DFT results

oxygen vacancy with incorporated selenium near the interface between amorphous Al2O3 and the amorphous InGaZnO4 beneath it, in the amorphous InGaZnO4, 0.2 Å away from interface 1
functional: DFT-HSE06
remark: one site in one model; a lower structure may be missing; the passivant doesn't stay bonded at the defect; includes a wider rearrangement of the stack; its depth differs with its charge; not checked against measurements
binding energy (positive if bound) relative to a free Se atom (Fermi level at mid-gap of amorphous InGaZnO4): 3.25 eV